{"compound": "the hcp Ru(0001) / CsCl-type NiAl(110) junction", "system": "listed from the bottom up, matched at 13:7 surface cells, strained by up to 1.1%, close-packed rows parallel", "method": "PBEsol + Landauer transport", "remark": "the same calculation in r2SCAN missed its lab check on sharp joins of pure metals; an idealized interface", "specific resistance [fΩ m²]": 1.30, "⟨R⟩ for electrons impinging from the bottom Ru lead [%]": 71.5, "R̄ for electrons incident from the upper NiAl [%]": 53.6, "area-normalised Landauer conductance, G/A [×10¹⁵ S/m²]": 0.4795}